Calculated properties

vdW-DF2 predicts that intermetallic Nb6Pt3CuNi2 (C2/m) has a volume of 16.7 Å³/atom.